DFT results

* gaseous CF3CH2CHF2, name: 1,1,1,3,3-pentafluoropropane: ωB97M-V without VV10//ωB97X-D3(BJ) dipole moment 1.49 D, mean static electronic polarizability 6.42 Å³
* isolated neutral Tc–Tl atom pair, unrestricted formalism, lowest electronic state obtained: scalar-relativistic Hartree-Fock (remark: unlike r2SCAN's) net number of unpaired spins (0.4 Å apart) 4, net number of unpaired spins (0.5 Å apart) 0.00, net number of unpaired spins (0.8 Å apart) 2, net number of unpaired spins (0.9 Å apart) 2, net number of unpaired spins (1 Å apart) 2, net number of unpaired spins (1.2 Å apart) 2